DFT results

[DFT (r2SCAN)] KLi₅O₃ [P4/nmm, no. 129]: heat of formation = -1.8 eV/atom
[r2SCAN+rVV10] BrGaSe₃Zn₂ [P1, no. 1]: heat of formation = -0.8 eV/atom
[DFT (r2SCAN)] AlNZr₂ MAX phase: heat of formation = -1.2 eV/atom
[DFT (PBE)] diiridium phosphide [Fm-3m, no. 225]: heat of formation = -0.4 eV/atom
[DFT (r2SCAN)] ordered Mg₀.₅Zn₀.₅O [R-3m, no. 166]: heat of formation = -2.3 eV/atom
[DFT (PBEsol)] Ge₄MgO₁₈TeZn₆ [P3, no. 143]: heat of formation = -1.6 eV/atom
[r2SCAN+rVV10] CsOTl [C2/m, no. 12]: heat of formation = -1.1 eV/atom
[DFT (r2SCAN)] Cr₂LuSi₂ [I4/mmm, no. 139]: heat of formation = -0.5 eV/atom
[DFT (r2SCAN)] LaPdGeSi2 [I4mm]: heat of formation = -0.7 eV/atom
[DFT (r2SCAN)] Be₃K₂S₄ [P-4m2, no. 115]: heat of formation = -1.1 eV/atom
[r2SCAN+D4] yttrium sulfide fluoride [P2₁3, no. 198]: heat of formation = -3.3 eV/atom
[DFT (r2SCAN)] B₃O₆Sb [C2, no. 5]: heat of formation = -2.3 eV/atom